Calculated properties

## AlPb2TaO6 (Fm-3m), on the lattice of ScPb2TaO6
GGA-PBEsol results
electron effective mass m*: 0.28 m_0

## cubic BaTiO$_{3}$
GGA-PBEsol results
electron effective mass m*: 0.57 m_0
measured: BaTiO3 (P4mm): electron mass 6.5 m_e

## 1:2 ordered perovskite Ba$_{3}$ZnTa$_{2}$O$_{9}$
r²SCAN results
electron effective mass m*: 0.84 m_0

## LiNbO3-type ZnGeO3 (R3c), -2% biaxial strain in the (10-10) plane
LDA results
electron effective mass m*: 0.25 m_0

## Li$_{3}$SbTe$_{3}$S (R3m)
GGA-PBEsol results
remark: doubtful: the gap is so narrow that the bands may be inverted
electron effective mass m*: 0.26 m_0

## BiAlO$_{3}$ (R3m), at 7.5 gigapascals
GGA-PBE results
electron effective mass m*: 0.27 m_0

## GaAl$_{2}$PAs$_{2}$ (Cm), -2.25% (001) biaxial strain
AM05 results
electron effective mass m*: 0.33 m_0

## NbS2Cl2 (C2/m), -0.8% uniaxial strain along [100]
LDA results
remark: doubtful
electron effective mass m*: 0.73 m_0

## h-BN, shear strain of +3.6% between the [1-100] and [11-20] directions
LDA results
electron effective mass m*: 0.51 m_0

## In$_{4}$GaAlN$_{6}$ (P3m1), +2% uniaxial deformation along [11-20], cell otherwise fixed
GGA-PBE results
electron effective mass m*: 0.06 m_0

## MgZn4S3Se2 (R3m)
rSCAN results
electron effective mass m*: 0.19 m_0

## AgHgAsS$_{3}$ (Cc), +0.5% (001) biaxial strain
mBJ results
electron effective mass m*: 0.56 m_0

## GeSi13 (R3m), +2% biaxial strain in the (0001) plane, other dimensions held
optB88-vdW results
electron effective mass m*: 0.28 m_0

## NaZnP (P6$_{3}$mc)
BLYP results
electron effective mass m*: 0.08 m_0

## ordered ScGa$_{0.5}$Al$_{0.5}$O$_{3}$ (P-6m2), -3% (0001) biaxial strain
LDA results
electron effective mass m*: 0.61 m_0

## ordered WSe$_{0.25}$S$_{1.75}$ (Cm), -3% biaxial strain parallel to (100), zero out-of-plane strain
GFN1-xTB (tight binding) results
remark: doubtful: it relaxed to a cell whose proportions differ from the given one's by over 8%
electron effective mass m*: 0.55 m_0

## BiSb$_{3}$Se$_{4}$Te$_{2}$ (Pm), +3% biaxial strain parallel to (001), zero out-of-plane strain
PBE+D3 results
electron effective mass m*: 0.14 m_0

## ordered Zn$_{0.5}$Cd$_{0.5}$SiO$_{3}$ (Cm), +1.5% (010) biaxial strain
PBE+D3 results
electron effective mass m*: 0.29 m_0

## TiRuTe (F-43m), on the lattice of TiFeTe
GGA-PBE results
electron effective mass m*: 0.57 m_0

## CsYHgSe$_{3}$ (Cmcm), +2% (001) biaxial strain
LDA results
electron effective mass m*: 0.20 m_0

## Sr$_{2}$H$_{3}$I (P-3m1)
r²SCAN results
electron effective mass m*: 0.57 m_0

## LaYAl2O6 (I-42m), at 1.5 GPa
SCAN results
electron effective mass m*: 0.61 m_0

## KInSe2 (I-42d), -1% biaxial strain in the (001) plane
PBEsol+D3(BJ) results
electron effective mass m*: 0.28 m_0

## ordered ZnS$_{0.8}$Se$_{0.2}$ (R3m), at 6 gigapascals
PBE+D4 results
electron effective mass m*: 0.18 m_0